Simulation summary

[HSE06 on r²SCAN geometries] a-InGaZnO4, O atom (bonded to 1 Ga and 3 Zn; 2.88 Å from the defect) at an O vacancy with one H 2.3 Å away (charge +1; as H on metal; the missing O was bonded to 1 In, 1 Ga and 2 Zn; the metals nearest to the vacant site are Ga at 2.0 Å, Zn at 2.2 Å, Zn at 2.4 Å, In at 3.0 Å and Ga at 3.1 Å) (remark: such values missed their lab check; a learned potential made the glass): ¹⁷O quadrupolar coupling constant C_Q = 1.53 MHz
[r²SCAN] amorphous Ga-Zn oxide (Ga:Zn = 1:1), O atom (neighbours Ga at 1.81 Å (which has 4 O), Zn at 1.98 Å (4 O), Zn at 2.01 Å (4 O); 3.98 Å from the defect) at interstitial H (charge -1; as H on metal; nearest metals Zn at 1.6 Å, Zn at 2.0 Å, Zn at 3.2 Å, Ga at 3.2 Å and Zn at 3.5 Å) (remark: such values missed their lab check; a learned potential made the glass; usually not the lowest form at this charge; the sign means little, as η is near 1): ¹⁷O quadrupolar coupling constant C_Q = -5.49 MHz, EFG asymmetry parameter η = 0.93
[TASK on r²SCAN geometries] GaN (P63mc) with F on 6.25% of the N sites (2.7×10²¹ cm⁻³), periodic array of neutral dopants, at the undoped r2SCAN lattice, site symmetry m, no spin-orbit coupling (remark: not checked against measurements; another form is close in energy, and other methods may prefer it; the conduction band edge is ill-defined): ΔE of the lowest split CBM level (doped minus undoped) = -2.440 eV, fraction of conduction-band-edge spectral weight in the lowest of the split levels = 21 %, shift of the second-lowest split CBM level upon doping = 0.527 eV, spectral weight of the first excited sublevel of the split conduction band minimum (CBM) = 68 %
[r²SCAN+rVV10] MFM capacitor at V = 0 (film: Pca21 ZrO2 (001), both electrodes: W (110)), film thickness 8 cation planes, BCC W electrodes strained to the film, sharp interfaces, single domain, cubic fluorite reference for P (remark: not checked against measurements): out-of-plane E-field in the film (negative if depolarizing) = 1.9 MV/cm
[B3LYP-D4/C-PCM with 12 explicit outer waters] [Hf(C6H12NO3)(OH)(H2O)2] in aqueous solution, capped octahedral, singlet, ligand bound by 3 alcohol O and 1 amine N; ligand, in any protonation state: triethanolamine: mean d(Hf–O_alcohol) = 2.078 Å, average distance from hafnium to the coordinated amino nitrogen = 2.486 Å, average Hf–OH bond length = 2.145 Å, average Hf–OH₂ bond length = 2.312 Å, number of hydrogen bonds donated to outer-sphere water molecules = 4, number of solute–outer water hydrogen bonds with the solute as acceptor = 8
[r²SCAN+rVV10//rev-vdW-DF2] reaction Pt(CH3)3(Cp)* → Pt(CH2)(CH3)2(Cp)* + H* on Si-terminated PtSi(011) (axes b < a < c) precovered with 2.5 H per nm², lateral cell area: 1.58 nm² (remark: the same calculation in rev-vdW-DF2 missed its lab check on clean surfaces' barriers; any barrier to entering the layer is left out): apparent activation barrier, referenced to the gas-phase reactant = -0.02 eV
[harmonic transition-state theory on r²SCAN+rVV10//rev-vdW-DF2] AlH(CH3)2* → Al(CH3)2* + H* on Br-precovered, Al-terminated Al3Ta(110) (7.2 Br/nm²), lateral cell area: 1.4 nm² (remark: the same calculation in rev-vdW-DF2 missed its lab check on clean surfaces' barriers; the surface itself rearranges; the layer rearranges into a lower form than its reference; the layer has a lower arrangement that the search missed; the barrier may be too high, as the path starts above the reactants' lowest state; the saddle has no imaginary mode on a rigid slab; counts from the reactant's rearranged layer; the top may be too high, as its layer is in a higher form than the reactant's; may include a further rebuilding of the surface): base-10 logarithm of the forward reaction rate constant in s⁻¹ at 200 °C = 2.0, base-10 logarithm of the forward reaction rate constant in s⁻¹ at 300 °C = 3.7, base-10 logarithm of the forward reaction rate constant in s⁻¹ at 400 °C = 4.9
[r²SCAN with half a core hole] amorphous oxide with a metal composition of In:Ga:Zn = 1:1:2, O atom (neighbours Zn at 1.92 Å (which has 4 O), Zn at 1.95 Å (4 O), In at 2.02 Å (5 O)), no defects, quench #5, broadening = 1 eV, energy calibrated to expt. ZnO peak (remark: such values missed their lab check; a learned potential made the glass): O K-edge absorption onset at a cross section of 0.25 Mb = 530.82 eV, E_centroid (O K-edge XAS, 528–548 eV) = 538.80 eV, O K-edge XANES peak energy (peak 1 of 4) = 532.5 eV, O K-edge NEXAFS peak energy (2nd peak out of 4) = 534.7 eV, hν at O K-edge XAS peak 3 of 4 = 538.2 eV, O K-edge XAS peak position (4th of 4 peaks) = 543.5 eV
[harmonic transition-state theory on optB88-vdW//rev-vdW-DF2] MoBr4_ads + H_ads → MoBr3_ads + HBr_ads on the Si-terminated tetragonal MoSi2(112) surface pre-covered by 7.3 hydrogen atoms per square nanometre, lateral cell area: 1.24 nm² (remark: the same calculation in rev-vdW-DF2 missed its lab check on clean surfaces' barriers; the surface itself rearranges; the layer rearranges into a higher form than its reference, and a lower one may exist; only an estimate, as no saddle converged; may be too fast, as any rise to the separated fragments isn't counted): log10 of the forward rate constant in s⁻¹ at 200 °C, per site at unit coverages = -3.8, log10 of the forward rate constant in s⁻¹ at 300 °C, per site at unit coverages = -0.7, log10 of the forward rate constant in s⁻¹ at 400 °C, per site at unit coverages = 1.5
[HSE06] monoclinic HfO2 (P21/c), Sc on Hf's site next to interstitial Cu, in its lowest form at each charge (remark: not checked against measurements): defect relaxation volume in charge state +1 at E_F = E_VBM = 5.5 Å³, relaxation volume of the defect with charge +1, electron chemical potential at the CBM = 5.5 Å³
[PBEsol on r²SCAN geometries] an extra Mg atom in borosilicate glass with four B to 15 Si, Fermi level at mid-gap (remark: not checked against measurements; the glass is a bond-switching model): lowest-energy charge state = 2 e
[DD-PBE0 on HSE06 geometries] wurtzite GaN, N–Mn complex (N_i–Mn_Ga), charge -1, spin 2, about Cs symmetry, nucleus: Ga with 4 N at 1.92 to 1.96 Å, 3.07 Å from the atom with the most spin, mean of 2 alike: ⁶⁹Ga quadrupole coupling constant = -10.6 MHz, net unpaired spin inside the atomic Voronoi polyhedron = 0.007 electrons
[HSE06 on r²SCAN geometries] Ag atom dissolved interstitially in amorphous HfO2, -1 charge state, Fermi level at the middle of the gap, averaged over supercells using the most stable site in each (remark: not checked against measurements; a learned potential made the glass; an electronic state is unsure; the glass settled further in some cells): insertion energy relative to an isolated Ag atom = 1.30 eV
[r²SCAN+rVV10] bare (111)-oriented aluminum surface, C atom (in C2H6Al; bonded to 3 H and Al; one of 2 alike) of the adsorbed product of the step AlMe3 → AlMe2* + Me*, adsorbed at a surface density of 0.91 × 10¹⁴ per cm² (remark: the product may have lower forms): minimum C–H bond length = 1.09 Å, maximum C–H bond length = 1.10 Å, bond length d(C-Al) = 1.97 Å, Δz above the uppermost heavy atom of the adsorbate-free surface = 3.4 Å
[HSE06 on r²SCAN geometries] amorphous oxide with a metal composition of In:Ga:Zn = 5:1:6, In atom (bonded to 5 O; 2.89 Å from the defect) at an O vacancy (charge 0; the missing O was bonded to 3 In and 1 Zn; nearest metals Zn at 1.6 Å, In at 2.1 Å, In at 2.3 Å, In at 2.8 Å and In at 2.9 Å) (remark: such values missed their lab check, which had only other elements; a learned potential made the glass): nuclear quadrupole interaction constant C_Q(¹¹⁵In) = -163 MHz
[HISS] beta-Ga2O3, K at the Ga position, Ga site with O coordination number 6 and average bond distance 2.00 Å, supercell moment 1 μB for charge +1, 0 μB for charge 0 (remark: the same atoms are lower as another defect; such values missed their lab check): full width at half maximum of the emission band at 0 K for electron capture at charge +1 = 0.59 eV
[PBEsol] Co (P63/mmc, #194), [-12-10] step on the (10-10) surface, vicinal surface: (40-41), unreconstructed, step height: one layer, terrace width: 15.8 Å, terrace termination: short d_12, edge termination: lowest PBEsol energy, min. CN: 8 (Co) (remark: the same calculation in r2SCAN+rVV10 missed its lab check): E_step per period along the step = 320 meV, ledge energy per unit length = 130.5 meV/Å
[r²SCAN+rVV10//rev-vdW-DF2] N(CH3)2-precovered (3.6 nm⁻²), Al-terminated Al3Ti(110) with adsorbed AlH(CH3)2, lateral cell area: 1.4 nm² (remark: the same calculation in rev-vdW-DF2 missed its lab check on clean surfaces; the layer rearranges into a higher form than its reference, and a lower one may exist; an adsorbed state may be short-lived; it may split as it lands): binding energy to the surface (negative if bound) = -1.28 eV
[r²SCAN+rVV10] bare TiN(100), surface Ti atom (bonded to 5 N, and to S of the adsorbate; level with the adsorbate-free surface's top heavy atom) beside reacted SOCl2 (split into OS (on Ti) and 2 × Cl (on Ti)), coverage 0.86 per nm² (remark: other products may be lower): minimum Ti–N bond length = 2.11 Å, maximum Ti–N bond length = 2.18 Å, Ti–S(ads) bond length = 2.41 Å
[HSE06] zinc-blende CdTe (F-43m), Re on Cd's site (remark: a charge may not be stable; a further charge may be stable): most positive thermodynamically stable charge state = 2 e
[r²SCAN+rVV10] single Pb adatom on Si(100)-(2×1):Cl (1 Cl per Si dimer atom) (remark: this method missed its lab check on metal adatoms; one such structure, met by chance): adsorption energy vs. the gas-phase atom in the incorporated or restructured geometry = -2.258 eV
[PBEsol] P21/c phase of Hf0.5Zr0.5O2, epitaxially strained to the (011) plane of the polar phase at -1% biaxial strain, in its own lowest-energy orientation, single Hf16Zr16O64 SQS (remark: not checked against measurements): ΔE relative to the polar Pca2_1 film = 3.3 meV per formula unit
[PBEsol] (101) surface of α-cristobalite SiO2 with 4.9 Q³ silanols/nm², band of the antisymmetric N-C stretch of CH2 bonded to C and N (mixed with the rock of CH3 bonded to C; rock of CH2 bonded to C and N; one mode per cell) at the reacting site after the step O-SiMe3* + SiH2(NEt2)2 → O-SiH2(NEt2)* + SiMe3(NEt2) (earlier: SiMe3(NMe2) binds at O-H and loses NMe2 as HNMe2), A_cell = 1.6 nm² (remark: the product may have lower forms): ⟨d⟩ of the stretching bonds = 1.479 Å
[G0W0@ωB97X-D3(BJ)//ωB97X-D3(BJ)] gaseous RuOI, name: iodooxoruthenium (remark: not checked against measurements; a ground state's spin is unsure): BE of occupied level 13 (levels counted from the highest, degeneracies grouped) = 13.0 eV, BE of occupied level 14 (levels counted from the highest, degeneracies grouped) = 13.9 eV, BE of occupied level 15 (levels counted from the highest, degeneracies grouped) = 14.7 eV, BE of occupied level 16 (levels counted from the highest, degeneracies grouped) = 14.9 eV, BE of occupied level 17 (levels counted from the highest, degeneracies grouped) = 20.7 eV, BE of occupied level 18 (levels counted from the highest, degeneracies grouped) = 27.9 eV
[G0W0@ωB97X-D3(BJ)//ωB97X-D3(BJ)] gaseous Pt(CO)2(CNMe), name: dicarbonyl(methyl isocyanide)platinum (remark: not checked against measurements): BE of occupied level 13 (levels counted from the highest, degeneracies grouped) = 18.9 eV, BE of occupied level 14 (levels counted from the highest, degeneracies grouped) = 25.4 eV, BE of occupied level 15 (levels counted from the highest, degeneracies grouped) = 30.3 eV, BE of occupied level 16 (levels counted from the highest, degeneracies grouped) = 34.3 eV
[DD-r²SCAN] 4H-SiC (P63mc), vacancy of Si next to interstitial F, on the hexagonal site of Si, net spin 1 μB at charge 0 and 2 μB at charge -1 (remark: the spin is unsure; may be a broken-symmetry spin state): (-1/0) level relative to the valence band maximum = 2.08 eV, (-1/0) level's depth below the conduction band minimum = 1.42 eV
[HSE06] a Si dangling bond (backed by three C) with P in place of the Si near the interface of nitrided SiO2 on the polar faces of 4H-SiC, 0.7 Å into the 4H-SiC from interface 1, the Si face, (0001), of 4H-SiC against nitrided SiO2 (remark: one site in one model; one charge is only metastable; this method missed its lab check): thermodynamic transition level ε(+2/+1) relative to the 4H-SiC valence band maximum = -0.12 eV
[r²SCAN+rVV10] a free-standing (100) film of 6 cation layers cut from polar orthorhombic (Pca21) ZrO2, polar axis c, 1×2 cell, bare, doped with 1 Al for Zr and 1 F for O per 51 Å² cell, dopants in the middle layers (remark: not checked against measurements; the doped film is only metastable): average change in bond vectors upon doping, cation layer 1 counted inward from the surface, mean over both sides = 0.06 Å, average change in bond vectors upon doping, cation layer 2 counted inward from the surface, mean over both sides = 0.10 Å, average change in bond vectors upon doping, cation layer 3 counted inward from the surface, mean over both sides = 0.16 Å
[ωB97M-V//ωB97X-D3(BJ)] gas-phase abstraction Ni(tmeda)Cl2 + Cl → Ni(CH3N(CH2)CH2CH2N(CH3)CH3)Cl2 + HCl, tmeda: tetramethylethylenediamine (remark: this method missed its lab check on transition metals' reaction enthalpies; spin-contaminated): enthalpy of reaction at 298 K = -76.0 kJ/mol, reaction Gibbs free energy (T = 100 °C, p = 1 bar) = -84.2 kJ/mol, reaction Gibbs free energy (T = 200 °C, p = 1 bar) = -86.4 kJ/mol, reaction Gibbs free energy (T = 300 °C, p = 1 bar) = -88.6 kJ/mol, reaction Gibbs free energy (T = 400 °C, p = 1 bar) = -90.7 kJ/mol
[PBEsol on r²SCAN+rVV10 geometries] paired Ta_Hf and N_O substitution at the 180° DW on (100) in polar orthorhombic (Pca21) HfO2, tetragonal pattern reversed, polar layers in register, charge 0, defect at (0, 0, 0) and (0.25, -0.25, 0.25) in the non-polar parent cell, 3-fold O site, one defect per 51 Å² of wall (remark: not checked against measurements): magnitude of the defect energy difference between the two domains = 0.001 eV
[rev-vdW-DF2] the reaction Ni(CH2CHCH2)Cp(g) + 3 SiH4(g) → NiSi2(s) + CpH(g) + SiH3CH2CHCH2(g) + 4 H2(g) (remark: this method missed its lab check, putting depositions too far uphill): reaction energy (electronic) = -2.21 eV, Gibbs free energy of reaction at 200 °C and 1 bar partial pressure of each gas = -3.31 eV, Gibbs free energy of reaction at 300 °C and 1 bar partial pressure of each gas = -3.54 eV, Gibbs free energy of reaction at 400 °C and 1 bar partial pressure of each gas = -3.77 eV
[G0W0@ωB97X-D3(BJ)//ωB97X-D3(BJ)] gaseous In(tBu)2, name: bis(tert-butyl)indium (remark: not checked against measurements): BE of occupied level 7 (levels counted from the highest, degeneracies grouped) = 11.7 eV, BE of occupied level 8 (levels counted from the highest, degeneracies grouped) = 13.0 eV, BE of occupied level 9 (levels counted from the highest, degeneracies grouped) = 13.5 eV, BE of occupied level 10 (levels counted from the highest, degeneracies grouped) = 14.8 eV, BE of occupied level 11 (levels counted from the highest, degeneracies grouped) = 15.1 eV, BE of occupied level 12 (levels counted from the highest, degeneracies grouped) = 15.7 eV